optB88-vdW gives RuWN2 [P3m1] (at 10 GPa) a density of states within about 0.2 eV of the Fermi level of 0.577 states/eV per atom.
revPBE gives TaNbCN [P3m1] (-2.4% biaxial strain in the (10-10) plane) a density of states within about 0.2 eV of the Fermi level of 0.625 states/eV per atom, a mean Fermi velocity of 3.878 10⁵ m/s, an energy relative to the unstrained cell of 9.980 meV/atom and a mean in-plane stress, positive in tension of -4.361 GPa.
GFN1-xTB (tight binding) predicts that SnSi4C3Ge2 [R3m] (at 6 GPa) has a density of states within about 0.2 eV of the Fermi level of 0.128 states/eV per atom.
DFT (LDA) predicts that RhRu2Al3 [P-3m1] has a density of states within about 0.2 eV of the Fermi level of 0.508 states/eV per atom.
DFT-PBE predicts that HfMoP2 [P-3m1] has a density of states within about 0.2 eV of the Fermi level of 0.412 states/eV per atom.
DFT-PBE predicts that cubic TiB (on the lattice of TiC) has a density of states within about 0.2 eV of the Fermi level of 0.516 states/eV per atom and a mean Fermi velocity of 6.355 10⁵ m/s.
SCAN predicts that InMg5 [P-62m] (+1.5% uniaxial strain along [0001], other dimensions held) (remark: doubtful) has a density of states within about 0.2 eV of the Fermi level of 0.454 states/eV per atom.
RPBE predicts that CoPtB2 [I-4m2] (+1.5% biaxial strain in the (001) plane, other dimensions held) has a density of states within about 0.2 eV of the Fermi level of 0.291 states/eV per atom, an energy relative to the unstrained cell of 7.079 meV/atom and a mean in-plane stress, positive in tension of 7.688 GPa.
DFT-PBE predicts that MnCrEu2As4 [Imm2] (remark: doubtful) has a density of states within about 0.2 eV of the Fermi level of 0.912 states/eV per atom and a spin polarisation near the Fermi level of 7.88 %.
DFT-r2SCAN predicts that dhcp Al (at 3 GPa) has a density of states within about 0.2 eV of the Fermi level of 0.355 states/eV per atom and a mean Fermi velocity of 13.60 10⁵ m/s.
DFT-PBE predicts that delta-TiH2 [Fm-3m] (at 6 GPa) has a density of states within about 0.2 eV of the Fermi level of 0.561 states/eV per atom and a mean Fermi velocity of 1.947 10⁵ m/s.
DFT-PBEsol predicts that La2NiSiTe6 [P4/mmm] has a density of states within about 0.2 eV of the Fermi level of 0.550 states/eV per atom.
DFT-r2SCAN gives NbTaP2 [P-6m2] a density of states within about 0.2 eV of the Fermi level of 0.154 states/eV per atom, a mean Fermi velocity of 4.199 10⁵ m/s, a shear modulus (Hill average) of 125.5 GPa, a Young's modulus (Hill average) of 311.7 GPa, an elastic constant C11 of 291.2 GPa and an elastic constant C12 of 118.3 GPa.
r2SCAN+D3(BJ) gives Cu2NBr [C2] a density of states within about 0.2 eV of the Fermi level of 0.524 states/eV per atom and a mean Fermi velocity of 4.813 10⁵ m/s.
vdW-DF-cx predicts that SnGe3 [P3m1] (+1.5% biaxial strain in the (11-20) plane) has a density of states within about 0.2 eV of the Fermi level of 0.079 states/eV per atom, an energy relative to the unstrained cell of 4.276 meV/atom and a mean in-plane stress, positive in tension of 1.613 GPa.
DFT-PBE gives cubic perovskite BaNbO3 [Pm-3m] (+3% shear strain between [110] and [001]) a density of states within about 0.2 eV of the Fermi level of 0.262 states/eV per atom, an energy relative to the unstrained cell of 3.191 meV/atom and a shear stress of 2.429 GPa.
DFT-r2SCAN predicts that In2CuGeO6 [P-6m2] has a density of states within about 0.2 eV of the Fermi level of 0.080 states/eV per atom, a spin polarisation near the Fermi level of -48.28 % and a largest spin moment on one atom of 0.734 μB.
DFT-r2SCAN predicts that Ni2Pt3MnFe2 [Cmmm] has a density of states within about 0.2 eV of the Fermi level of 0.617 states/eV per atom, a spin polarisation near the Fermi level of -54.25 % and a largest spin moment on one atom of 3.746 μB.
LAK gives Zr3NbN4 [Cmmm] (+4.5% shear strain between [001] and [100]) a density of states within about 0.2 eV of the Fermi level of 0.390 states/eV per atom, an energy relative to the unstrained cell of 16.78 meV/atom and a shear stress of 9.844 GPa.
WC gives AcH2 [Fm-3m] (-2.25% uniaxial strain along [111], other dimensions held) a density of states within about 0.2 eV of the Fermi level of 0.305 states/eV per atom and a mean Fermi velocity of 5.636 10⁵ m/s.
DFT-PBEsol gives WZrHf2C4 [C2/m] a density of states within about 0.2 eV of the Fermi level of 0.292 states/eV per atom.
DFT-PBEsol gives a sheet of WTaSe4 a density of states within about 0.2 eV of the Fermi level of 0.559 states/eV per atom.
PW91 gives Ba2SbTaO6 [P4/mmm] a density of states within about 0.2 eV of the Fermi level of 0.111 states/eV per atom.
DFT-r2SCAN predicts that CoRhRuTa [Pmmm] (+3% uniaxial strain along [010], other dimensions held) has a density of states within about 0.2 eV of the Fermi level of 0.850 states/eV per atom and a mean Fermi velocity of 3.878 10⁵ m/s.
DFT-r2SCAN gives VN [P63/mmc] a density of states within about 0.2 eV of the Fermi level of 0.506 states/eV per atom and a mean Fermi velocity of 2.626 10⁵ m/s.
DFT-PBE predicts that NiPtGeSi [Pm] has a density of states within about 0.2 eV of the Fermi level of 0.269 states/eV per atom.
DFT-PBEsol predicts that GaBGeO [P3m1] (at 10 GPa) has a density of states within about 0.2 eV of the Fermi level of 0.182 states/eV per atom.
DFT-PBEsol gives VNb2TaC2 [Cm] a density of states within about 0.2 eV of the Fermi level of 0.386 states/eV per atom.
DFT-PBE predicts that Ag2Li [P-62m] (-3.6% uniaxial strain along [1-100]) (remark: doubtful: the k-mesh, or the interpolation on it, may be too coarse) has a density of states within about 0.2 eV of the Fermi level of 0.253 states/eV per atom.
rev-vdW-DF2 gives V2Hf3N5 [R-3m] (+2% biaxial strain in the (0001) plane) a density of states within about 0.2 eV of the Fermi level of 0.528 states/eV per atom.
optB88-vdW predicts that PbGe2C [P3m1] has a density of states within about 0.2 eV of the Fermi level of 0.452 states/eV per atom and a mean Fermi velocity of 5.584 10⁵ m/s.
DFT (LDA) gives AgNiMn2 [P4/mmm] a density of states within about 0.2 eV of the Fermi level of 0.875 states/eV per atom, a mean Fermi velocity of 2.850 10⁵ m/s, a spin polarisation near the Fermi level of -54.47 % and a largest spin moment on one atom of 3.312 μB.